Calculated properties

Pt3Co2Fe2 in I4mm; EAM (force field) (remark: doubtful: it relaxed to a cell whose proportions differ from the given one's by over 8%); lowest optical phonon frequency at Γ (imaginary shown as negative): 68.91 cm⁻¹
magnesium silicon nitride in R-3m; DFT (PBE); lowest optical phonon frequency at Γ (imaginary shown as negative): 272.6 cm⁻¹; average electronic part of the relative permittivity: 5.176; direction-averaged n(0): 2.275; extraordinary minus ordinary refractive index: -0.077
CuAu-ordered GaP0.5As0.5 in P-4m2, biaxial ε_∥ = +1%, (100) plane; DFT (PBE); lowest optical phonon frequency at Γ (imaginary shown as negative): 89.33 cm⁻¹
ZnCd2S2Se in I-4m2, +1% biaxial strain parallel to (001), zero out-of-plane strain; Stillinger-Weber (force field); lowest optical phonon frequency at Γ (imaginary shown as negative): 81.79 cm⁻¹